First-principles data

elementary step CCCHO* + * → CHCC* + O* on Rh(211) by RPBE//rev-vdW-DF2 (remark: not checked against measurements) -> reaction energy relative to isolated adsorbed species, without coadsorbate interactions -0.29 eV
BHBr₂(ads) on Mo(111) by detailed balance with unit sticking on RPBE//rev-vdW-DF2 (remark: the same calculation in rev-vdW-DF2 missed its lab check on binding energies) -> log10(kd/s⁻¹) for desorption at 200 °C -3.8, log10(kd/s⁻¹) for desorption at 300 °C -0.3, log10(kd/s⁻¹) for desorption at 400 °C 2.2
amorphous SiO₂ film surface with an areal OH density of 4.1/nm², reaction Ru(tmm)(CO)3 → Ru(tmm)(CO)2* + CO (Ru(tmm)(CO)3 = tricarbonyl(trimethylenemethane)ruthenium) at a full inhibitor layer of (dimethylamino)trimethylsilane (bound by SiMe3(NMe2) + H* → SiC3H9* + C2H7N; 2.8 per nm²), less one molecule per cell,, 1.45 nm² cell, gas at 10 Pa by transition-state theory on rev-vdW-DF2//r2SCAN+rVV10 (remark: not checked against measurements; one patch of a glass that a learned potential made; the slab has a lower form; with estimated vibrations) -> log10 of the net rate per site in s⁻¹ at 150 °C, for this reaction in the absence of competing ones -18.3, log10 of the net rate per site in s⁻¹ at 250 °C, for this reaction in the absence of competing ones -15.1, log10 of the net rate per site in s⁻¹ at 350 °C, for this reaction in the absence of competing ones -13.0
4H-SiC(0001), with one OH on each top Si atom, removal of one surface atom as Si(g), 0.98 nm² cell by HSE06//r2SCAN+rVV10 (remark: not checked against measurements; an upper bound; on the hexagonally stacked one of this polytype's two terraces) -> ΔE_rem (minimum over sites found, any ligands supplied by the surface) 11.65 eV